Calculated properties

| compound | space group | case | method | remark | γ_surf [J/m2] |
|---|---|---|---|---|---|
| orthorhombic Sc5Re2C7(0 4 1) slab | Cmmm, no. 65 | - | DFT-r2SCAN | - | 1.5 |
| rhombohedral Pt3AuBi8(01-12) slab | R-3, no. 148 | - | DFT-r2SCAN | - | 0.7 |
| rhombohedral Mn2Pd4AlSn(0001) slab | R-3m, no. 166 | - | DFT-r2SCAN | - | 1.3 |
| cubic SrS(1 1 0) slab | Pm-3m, no. 221 | - | DFT-r2SCAN | - | 0.6 |
| monoclinic Cu2HgSiSeS3(0 0 1) slab | Cm, no. 8 | - | DFT-r2SCAN | may be polar | 0.9 |
| rhombohedral ThHf2Co9(10-11) slab | R-3m, no. 166 | - | DFT-r2SCAN | - | 2.2 |
| BaZn2Si2O7 | Cmcm | (011) surface | DFT-r2SCAN | - | 0.9 |
| rhombohedral SrMg(CO3)2(10-17) slab | R-3, no. 148 | - | DFT-r2SCAN | - | 0.6 |
| rhombohedral La3BiO6(11-23) slab | R-3, no. 148 | - | DFT-r2SCAN | - | 0.7 |
| cubic MgMo2O4(0 0 1) slab | Fd-3m, no. 227 | - | r²SCAN+U | may be polar | 1.9 |
| CaMg4Ir | Pmma | (201) surface | DFT-r2SCAN | - | 0.8 |
| rhombohedral CsTmS2(10-11) slab | R-3m, no. 166 | - | r²SCAN+rVV10 | - | 0.6 |